First-principles data

Within r²SCAN+rVV10, the reaction BCl* → B* + Cl* (decomposition of an adsorbed fragment; the group's Cl moves to a surface Si atom that is two bonds from its site) bridging the two atoms of one dimer (Si and Si) on otherwise uncovered silicon (001) surface with 2×1 periodicity (2.36 nm² surface cell) is found to have a zero-point correction to the activation barrier of -0.02 eV and a zero-point correction to ΔE_rxn of -0.01 eV. Within r²SCAN+rVV10, the reaction O-BCl2* + H2O + H2O → O-BCl(OH)* + HCl + H2O (co-reactant's ligand exchange; following O-H* + BCl3 → O-BCl2* + HCl; the grafted B is bonded to one O of the surface) on hydroxylated (101) surface of α-cristobalite SiO2, 4.9 OH nm⁻², all single silanols (1.63 nm² surface cell) is found to have a ΔZPE‡ (transition state minus adsorbed state) of -0.05 eV, a ZPE correction to the transition state energy, referenced to the separated reactants of 0.18 eV, a zero-point correction to the co-adsorption energy of both molecules before reaction of 0.22 eV and a ΔE_ZPE of the overall reaction, from separated reactants to separated products of -0.01 eV.